organosilicate glass (SiCOH) with 25% of its bridges as Si-CH2-Si (Si32C16O48H32 model), one CO molecule, at one cell's bottleneck, in a ring of 8 Si, 2 C and 6 O atoms, centred 2.13 Å from the nearest atom of the undisturbed glass, closest contact O to H 2.21 Å, at the transition state / r²SCAN+rVV10 (remark: the glass is a bond-switching model) / harmonic vibrational frequency of the guest's highest mode with the glass atoms frozen: 2160 cm⁻¹ / rigid-host harmonic frequency ω of guest mode 2 (in descending order of frequency): 290 cm⁻¹ / 3rd highest harmonic frequency from the guest-only partial Hessian: 250 cm⁻¹ / 4th largest harmonic wavenumber of the guest species with the host immobilized: 210 cm⁻¹ / 5th largest harmonic wavenumber of the guest species with the host immobilized: 180 cm⁻¹